First-principles data

## Te3Ti [No. 123], in the SnTe3 lattice
revTPSS results
remark: doubtful
average v_F: 5.765 10⁵ m/s

## BiIn [No. 187], +2% [0001] uniaxial strain
WC results
average v_F: 9.311 10⁵ m/s

## NiPd2Fe [P4/mmm]
r2SCAN results
remark: doubtful
average v_F: 3.509 10⁵ m/s

## BiCuSn [No. 107]
r²SCAN+rVV10 results
remark: doubtful
average v_F: 8.838 10⁵ m/s

## AgBiIn [No. 160]
r²SCAN+rVV10 results
remark: doubtful
average v_F: 10.55 10⁵ m/s

## B2 MnPd, -2% (111) biaxial strain
PBEsol results
remark: not the ground state; doubtful
average v_F: 4.800 10⁵ m/s

## YAu2Al [Fm-3m]
PBEsol results
remark: doubtful
average v_F: 8.029 10⁵ m/s

## Se2Ti [No. 166]
r²SCAN+rVV10 results
average v_F: 3.601 10⁵ m/s